An In atom (bonded to 6 O at 2.10 to 2.36 Å) in amorphous mixed oxide of indium, gallium and zinc in the atomic proportions 2:1:1 (undefected host, quenched structure no. 8) was studied in r2SCAN with semicore states (remark: such values missed their lab check, which had only other elements; a learned potential made the glass), where its indium-115 quadrupolar coupling C_Q equals 136 MHz.
An In atom (bonded to 5 O; 3.72 Å from the defect) at interstitial H (charge -1; as H on metal; nearest metals In at 1.8 Å, In at 2.0 Å, Ga at 3.2 Å, Zn at 3.3 Å and Ga at 3.5 Å) in amorphous mixed oxide of indium, gallium and zinc in the atomic proportions 3:1:1 was studied in HSE06 on r2SCAN geometries (remark: such values missed their lab check, which had only other elements; a learned potential made the glass; usually not the lowest form at this charge), where its indium-115 quadrupolar coupling C_Q equals -246 MHz.
Within LAK on r2SCAN geometries, an In atom (bonded to 5 O at 2.11 to 2.16 Å) in amorphous InZnO_x (In/Zn = 2/1) (undefected host, quenched structure no. 5) (remark: such values missed their lab check, which had only other elements; a learned potential made the glass) is found to have an indium-115 quadrupolar coupling C_Q of -178 MHz.
Within r2SCAN, an In atom (bonded to 5 O; 3.41 Å from the defect) at an O vacancy (charge 0; the missing O was bonded to 2 In and 1 Ga; nearest metals In at 1.9 Å, In at 2.1 Å, Ga at 2.1 Å, In at 3.4 Å and In at 3.5 Å) in amorphous InGaO_x (In/Ga = 3/1) (remark: such values missed their lab check, which had only other elements; a learned potential made the glass; it may ionize in a larger cell) is found to have an indium-115 quadrupolar coupling C_Q of 146 MHz and an asymmetry parameter η of the electric field gradient tensor of 0.78.
An In atom (bonded to 5 O; 3.22 Å from the defect) at interstitial H (charge +1; as a hydroxyl; nearest metals In at 2.7 Å, Zn at 2.7 Å, In at 2.8 Å, In at 2.9 Å and In at 3.2 Å) in amorphous InZnO_x (In/Zn = 5/1) was studied in LAK on r2SCAN geometries (remark: such values missed their lab check, which had only other elements; a learned potential made the glass; includes a lasting rearrangement of the glass), where its indium-115 quadrupolar coupling C_Q equals 134 MHz.
An In atom (bonded to 4 O; to 5 O without the defect; 2.57 Å from the defect) at an O vacancy holding two H (charge +2; as one H on metal and a hydroxyl; the missing O was bonded to 4 In; nearest metals In at 2.1 Å, In at 2.2 Å, In at 2.5 Å, In at 2.6 Å and Ga at 3.6 Å) in amorphous InGaO_x (In/Ga = 2/1) was studied in r2SCAN (remark: such values missed their lab check, which had only other elements; a learned potential made the glass; the sign means little, as η is near 1), where its indium-115 quadrupolar coupling C_Q equals -265 MHz and its asymmetry parameter η of the electric field gradient tensor equals 0.90.
Within r2SCAN with semicore states, an In atom (bonded to 5 O at 2.05 to 2.48 Å) in amorphous InGaO_x (In/Ga = 1/1) (undefected host, quenched structure no. 7) (remark: such values missed their lab check, which had only other elements; a learned potential made the glass) is found to have an indium-115 quadrupolar coupling C_Q of 238 MHz.
An In atom (bonded to 6 O at 2.14 to 2.29 Å) in amorphous In2O3 (undefected host, quenched structure no. 6) was studied in r2SCAN with semicore states (remark: such values missed their lab check, which had only other elements; a learned potential made the glass), where its indium-115 quadrupolar coupling C_Q equals 141 MHz.
An In atom (bonded to 6 O at 2.08 to 2.55 Å) in amorphous mixed oxide of indium, gallium and zinc in the atomic proportions 2:3:1 (undefected host, quenched structure no. 3) was studied in LAK on r2SCAN geometries (remark: such values missed their lab check, which had only other elements; a learned potential made the glass), where its indium-115 quadrupolar coupling C_Q equals 120 MHz.
An In atom (bonded to 5 O; to 6 O without the defect; 2.37 Å from the defect) at an O vacancy (charge +2; the missing O was bonded to 3 In and 1 Ga; nearest metals In at 2.3 Å, In at 2.4 Å, Ga at 2.4 Å, In at 2.5 Å and Ga at 3.7 Å) in amorphous mixed oxide of indium, gallium and zinc in the atomic proportions 3:2:1 was studied in LAK on r2SCAN geometries (remark: such values missed their lab check, which had only other elements; a learned potential made the glass), where its indium-115 quadrupolar coupling C_Q equals -354 MHz.
An In atom (bonded to 5 O at 2.02 to 2.20 Å) in amorphous mixed oxide of indium, gallium and zinc in the atomic proportions 1:3:6 (undefected host, quenched structure no. 7) was studied in r2SCAN with semicore states (remark: such values missed their lab check, which had only other elements; a learned potential made the glass), where its indium-115 quadrupolar coupling C_Q equals 180 MHz.
Within LAK on r2SCAN geometries, an In atom (neighbours O at 2.08, 2.11, 2.27, 2.28, 2.28 and 2.39 Å; nearest metal Zn at 3.12 Å; 3.11 Å from the defect) at interstitial H (charge +1; as a hydroxyl; nearest metals Zn at 2.5 Å, In at 2.6 Å, In at 2.6 Å, In at 2.7 Å and In at 3.1 Å) in amorphous InZnO_x (In/Zn = 1/1) (remark: such values missed their lab check, which had only other elements; a learned potential made the glass; includes a lasting rearrangement of the glass; the sign means little, as η is near 1) is found to have an indium-115 quadrupolar coupling C_Q of -296 MHz and an asymmetry parameter η of the electric field gradient tensor of 0.96.